Computed values

When V3Co4Ga in P4/mmm is calculated with DFT-r2SCAN, the elastic shear modulus is 99.2 GPa, the Young's modulus (Y) is 257 GPa, the lateral contraction ratio ν is 0.29, the ρ_calc is 8.00 g cm⁻³, the bulk modulus under hydrostatic loading is 208 GPa and the universal anisotropic index is 0.53.